First-principles data

Crystal  Symmetry  Case  Method  Remark  Result
MgPb4Se4Te  I4mm, tetragonal  -  DFT-PBEsol  -  enthalpy of formation -0.58 eV/atom
Pb4Te2SSe  Cm  -  DFT-r2SCAN  doubtful: it relaxed to a cell whose proportions differ from the given one's by over 8%  calculated lowest direct bandgap 1.218 eV
SnNi3S4  P-43m, cubic  -  GAM  -  mean density of states in a window of roughly ±0.2 eV centred on E_F 1.077 states/eV per atom; modulus of rigidity (Hill average) 17.04 GPa; aggregate Young's modulus Y (VRH) 43.79 GPa; C11 63.11 GPa; C12 19.35 GPa; C44 14.41 GPa
LiLuS2  R-3m, rhombohedral  -3% biaxial strain in the (0001) plane  SCAN  -  conduction-band effective mass 0.42 m_0
Hf6ZnBi2  P-62m, hexagonal  -  DFT-PBEsol  -  mean density of states in a window of roughly ±0.2 eV centred on E_F 0.423 states/eV per atom; modulus of rigidity (Hill average) 59.86 GPa; aggregate Young's modulus Y (VRH) 153.4 GPa; C11 201.3 GPa; C12 88.87 GPa; C13 80.70 GPa
Sr2RhZn  P21/m, monoclinic  -  DFT-PBEsol  -  mean density of states in a window of roughly ±0.2 eV centred on E_F 0.459 states/eV per atom; total-energy difference E − E_R3m 33.52 meV atom⁻¹
LaFeO3 (lanthanum orthoferrite)  R-3c, rhombohedral  spins 90° spiral  DFT-PBEsol  -  mean density of states in a window of roughly ±0.4 eV centred on E_F 0.648 states/eV per atom; energy difference E − E(ferromagnetic start) 102.8 meV per Fe atom
TlH2N  P21/m, monoclinic  -  B1WC  -  calculated lowest direct bandgap 1.829 eV
HfZrMo4O16  C2, monoclinic  at 20 GPa  DFT-HSE06  -  calculated electronic band gap 4.23 eV
Zr4Ru2NiGa  R-3m, rhombohedral  +0.8% uniaxial strain along [0001]  PET-MAD-S 1.6 (machine-learned potential)  -  mean atomic volume 17.5 Å3/atom
Sc3Zr3VBi2  P-62m, hexagonal  -  SOGGA  -  mean atomic volume 21.9 Å3/atom
Pb2SnTi3O9  Cmmm, orthorhombic  -  MACE-MPA-0 (machine-learned potential)  -  enthalpy of formation -2.40 eV/atom